{"compound": "Ni₂HfSi₂", "space_group": "I4/mmm", "method": "PBEsol+DMFT", "largest long-lived d-shell local moment in the paramagnetic state [μ_B]": 0.052, "largest equal-time local magnetic moment of any d shell [μ_B]": 0.963}
{"compound": "Cr₆ZrP₄", "space_group": "P6̄m2", "system": "neutral Cᵢ defect, 33-atom cell", "method": "PBEsol+DMFT", "largest long-lived d-shell local moment in the paramagnetic state [μ_B]": 1.080, "largest equal-time local magnetic moment of any d shell [μ_B]": 2.213}
{"compound": "FeRuSrGe₂", "space_group": "I4̄m2", "system": "(100) face, 4.1 Å film", "method": "PBEsol+DMFT", "largest long-lived d-shell local moment in the paramagnetic state [μ_B]": 2.430, "largest equal-time local magnetic moment of any d shell [μ_B]": 2.656}
{"compound": "Sn₂Ti₆O", "space_group": "P3̄m1", "method": "PBEsol+DMFT", "largest long-lived d-shell local moment in the paramagnetic state [μ_B]": 0.284, "largest equal-time local magnetic moment of any d shell [μ_B]": 1.668, "quasiparticle mass enhancement factor m*/mb": 1.348}
{"compound": "SnPt₆Co", "space_group": "P4/mmm", "method": "PBEsol+DMFT", "largest long-lived d-shell local moment in the paramagnetic state [μ_B]": 1.826, "largest equal-time local magnetic moment of any d shell [μ_B]": 1.985}
{"compound": "CrIrCo2", "space_group": "Cmcm", "method": "PBEsol+DMFT", "largest long-lived d-shell local moment in the paramagnetic state [μ_B]": 0.274, "largest equal-time local magnetic moment of any d shell [μ_B]": 2.038, "quasiparticle mass enhancement factor m*/mb": 1.462}
{"compound": "Hf2FeIr2CoGa2", "space_group": "P-4m2", "system": "Al substituting for Ga, 12.5% Al", "method": "PBEsol+DMFT", "largest long-lived d-shell local moment in the paramagnetic state [μ_B]": 0.648, "largest equal-time local magnetic moment of any d shell [μ_B]": 1.698}
{"compound": "MnCa₂O₄", "system": "(010) film, about 14 Å thick (on the ordered crystal's own axes)", "method": "PBEsol+DMFT", "largest long-lived d-shell local moment in the paramagnetic state [μ_B]": 3.012, "largest equal-time local magnetic moment of any d shell [μ_B]": 3.206}
{"compound": "Rh₂Cr", "space_group": "I4₁/amd", "system": "(001) face, 16.9 Å film", "method": "PBEsol+DMFT", "largest long-lived d-shell local moment in the paramagnetic state [μ_B]": 3.722, "largest equal-time local magnetic moment of any d shell [μ_B]": 3.937}
{"compound": "NiGa₁₅Co₁₆", "space_group": "Fm3̄m", "method": "PBEsol+DMFT", "largest long-lived d-shell local moment in the paramagnetic state [μ_B]": 0.285, "largest equal-time local magnetic moment of any d shell [μ_B]": 1.381}
{"compound": "Nb₄O₅", "space_group": "P4₂/nmc", "system": "Se_{O} defect (site 1 of 2), 1 in 20", "method": "PBEsol+DMFT", "largest long-lived d-shell local moment in the paramagnetic state [μ_B]": 0.125, "largest equal-time local magnetic moment of any d shell [μ_B]": 1.601}
{"compound": "Ga₃Nb₃Ti₇Sb₃", "space_group": "P6̄2m", "system": "Al_{Sb} defect, 1 in 6", "method": "PBEsol+DMFT", "largest long-lived d-shell local moment in the paramagnetic state [μ_B]": 0.228, "largest equal-time local magnetic moment of any d shell [μ_B]": 1.776}
{"compound": "Cr2HfZrN4", "space_group": "R3m", "method": "PBEsol+DMFT", "largest long-lived d-shell local moment in the paramagnetic state [μ_B]": 2.432, "largest equal-time local magnetic moment of any d shell [μ_B]": 2.771}
{"compound": "YScPt2", "space_group": "Fm-3m", "system": "Nb substituting for Sc, 1 in 8", "method": "PBEsol+DMFT", "largest long-lived d-shell local moment in the paramagnetic state [μ_B]": 0.179, "largest equal-time local magnetic moment of any d shell [μ_B]": 1.750}
{"compound": "Ru2AgAu3O10", "space_group": "Pmm2", "method": "PBEsol+DMFT", "largest long-lived d-shell local moment in the paramagnetic state [μ_B]": 0.063, "largest equal-time local magnetic moment of any d shell [μ_B]": 1.514, "quasiparticle mass enhancement factor m*/mb": 1.011}
{"compound": "MoW₄O₁₂", "space_group": "I4/mmm", "method": "PBEsol+DMFT", "largest long-lived d-shell local moment in the paramagnetic state [μ_B]": 1.416, "largest equal-time local magnetic moment of any d shell [μ_B]": 1.881}
{"compound": "Ga₃Co₂La₃", "space_group": "C2/m", "system": "(010) face, 6.5 Å film", "method": "PBEsol+DMFT", "largest long-lived d-shell local moment in the paramagnetic state [μ_B]": 0.137, "largest equal-time local magnetic moment of any d shell [μ_B]": 1.403, "quasiparticle mass enhancement factor m*/mb": 1.111}
{"compound": "Al₂CrNb₃C₂", "space_group": "P3m1", "system": "neutral V_{C} defect (next to 6 Nb), 32-atom cell", "method": "PBEsol+DMFT", "largest long-lived d-shell local moment in the paramagnetic state [μ_B]": 0.329, "largest equal-time local magnetic moment of any d shell [μ_B]": 1.983}
{"compound": "NiMnGe", "space_group": "Cmcm", "method": "PBEsol+DMFT", "largest long-lived d-shell local moment in the paramagnetic state [μ_B]": 2.773, "largest equal-time local magnetic moment of any d shell [μ_B]": 3.125}
{"compound": "CoMnGe", "space_group": "Pnma", "system": "(001) face, 7.0 Å film", "method": "PBEsol+DMFT", "largest long-lived d-shell local moment in the paramagnetic state [μ_B]": 3.288, "largest equal-time local magnetic moment of any d shell [μ_B]": 3.497}
{"compound": "Ga₂MnMg₆", "system": "(10-10) film, about 14 Å thick (on the ordered crystal's own axes), with In for the outermost Ga", "method": "PBEsol+DMFT", "largest long-lived d-shell local moment in the paramagnetic state [μ_B]": 3.097, "largest equal-time local magnetic moment of any d shell [μ_B]": 3.259}
{"compound": "FeNi₃", "space_group": "P4/mmm", "method": "PBEsol+DMFT", "largest long-lived d-shell local moment in the paramagnetic state [μ_B]": 2.268, "largest equal-time local magnetic moment of any d shell [μ_B]": 2.621}
{"compound": "double perovskite CoPb₂TeO₆", "space_group": "C2/m", "system": "Ga_{Co} defect, 1 in 4", "method": "PBEsol+DMFT", "largest long-lived d-shell local moment in the paramagnetic state [μ_B]": 2.856, "largest equal-time local magnetic moment of any d shell [μ_B]": 2.888}
{"compound": "CoGaGe", "system": "(110) film, about 10 Å thick (on the ordered crystal's own axes)", "method": "PBEsol+DMFT", "largest long-lived d-shell local moment in the paramagnetic state [μ_B]": 0.216, "largest equal-time local magnetic moment of any d shell [μ_B]": 1.401, "quasiparticle mass enhancement factor m*/mb": 1.305}